Simulation summary

Crystal; Symmetry; Case; Theory; Remark; Result
ordered PtS₀.₅Se₁.₅; P2₁/m; two-dimensional (2D) nanosheet, 2 layers; r2SCAN+D3(BJ); -; electron affinity 4.67 eV
FeNi₆Ag; P4/mmm; Fe-site Al, 1 in 4; optPBE-vdW; -; "density of states within about 0.4 eV of the Fermi level 1.072 states/eV per atom; spin polarisation near the Fermi level -46.18 %; net spin moment of the cell 19.71 μB; largest spin moment on one atom 2.709 μB"
ScPt₃Ga₃ (0001); R3̄; 11.7 Å film; DFT-LDA; doubtful: it includes the strain energy of another functional's geometry; surface energy 1.63 J/m²
YAg₉Bi₂; P1̄; neutral Ag on the Bi site, 36-atom cell, from the pure elements; hybrid DFT (HSE06); doubtful: it includes the strain energy of another functional's geometry; defect formation energy 0.29 eV
Y₃PdCu₂ (101); P4/mmm; 9.8 Å film; r2SCAN+SOC; -; density of states within about 0.2 eV of the Fermi level 0.871 states/eV per atom
ZrPd2O6; P-31m; -; hybrid DFT (HSE06); -; volume 11.1 Å³ per atom
AcFBrI; R3m; -; HSE06+D3(BJ); -; mean electron mass 0.65 electron masses
TiNbCo₄Al₂; P4̄m2; Nb-site Zr, 1 in 4; hybrid DFT (HSE06); -; density of states within about 0.4 eV of the Fermi level 0.557 states/eV per atom